Q: What does r2SCAN meta-GGA give for a Sn–Y defect pair (Sn_Hf–Y_Hf) in m-HfO2 (net charge -1 e)?
A: The net atomic charge from Bader analysis for one O atom 4.2 Å from the center of the defect is -1.37 e.

Task: estimate the r2SCAN meta-GGA result for an O atom (bonded to 1 Hf at 2.10 Å, 2 Zr at 2.14 to 2.22 Å and 1 Y at 2.26 Å; bonded to the added Y; 3.6 Å into the orthorhombic Hf0.5Zr0.5O2 from the electrode's outer plane that the polarization points towards) at Y on Hf's site (2.9 Å into the orthorhombic Hf0.5Zr0.5O2 from the electrode's outer plane that the polarization points towards) in a stack of TiN(111)–orthorhombic Hf0.5Zr0.5O2–TiN(111) sandwich structure with its oxygen content raised by 5.6 atoms/nm² (remark: one small model of the interface; the oxide has a head-to-head domain wall).
Answer: ground-state atoms-in-molecules (AIM) charge on O -1.39 e and number of electrons gained by the core-ionized atom in bands within ~1 eV of E_F 0.00